DFT results

formula & space group & case & method & unit-cell parameter a [Å] & c [Å] & density [g/cc] & nearest-neighbor distance averaged over all atoms [Å] & shortest Zn–X distance (X in the first shell) [Å] & longest Zn–neighbour distance in the first coordination sphere [Å] \\
\hline
MnZn3Te4 & P-42m & -1.6% biaxial strain in the (110) plane & HSE & 6.201 & 6.107 & 5.387 & 2.656 & 2.647 & 2.666 \\